At the r2SCAN level, tetragonal titanium tungsten carbide Ti3WC4 (I4/mmm, tetragonal) shows a modulus of rigidity of 226 GPa and an E of 542 GPa.
According to r2SCAN, YTi2Fe9 (R-3m) has a modulus of rigidity of 85 GPa and an E of 212 GPa.
At the r2SCAN+rVV10 level, trigonal barium magnesium phosphide BaMg2P2 (P-3m1, trigonal) shows a modulus of rigidity of 42 GPa and an E of 100 GPa.
At the PBEsol level, τ4-FeAl3Si2 (Pbcn, orthorhombic) shows a modulus of rigidity of 85 GPa and an E of 209 GPa.
According to r2SCAN+rVV10, ThMo2Ge2C (P4/mmm) has a modulus of rigidity of 101 GPa and an E of 258 GPa.
According to r2SCAN, tetragonal Co-Ni compound Co4Ni3 (I4/mmm, tetragonal) has a modulus of rigidity of 99 GPa and an E of 259 GPa.
At the r2SCAN level, cubic hafnium niobium carbide HfNb3C4 (Pm-3m, cubic) shows a modulus of rigidity of 213 GPa and an E of 514 GPa.
According to r2SCAN, orthorhombic Gd-Mg-Au compound GdMg2Au (Cmcm, orthorhombic) has a modulus of rigidity of 25 GPa and an E of 67 GPa.
At the r2SCAN+rVV10 level, Cu2MgSiSe3S (Pmn21) shows a modulus of rigidity of 27 GPa and an E of 72 GPa.
According to r2SCAN, orthorhombic titanium germanide Ti6Ge5 (Ibam, orthorhombic) has a modulus of rigidity of 93 GPa and an E of 228 GPa.
At the r2SCAN+U level, tetragonal molybdenum pentoxide (I-4, tetragonal) shows a modulus of rigidity of 56 GPa and an E of 148 GPa.
According to r2SCAN, orthorhombic yttrium scandium selenide YScSe3 (Cmcm, orthorhombic) has a modulus of rigidity of 31 GPa and an E of 82 GPa.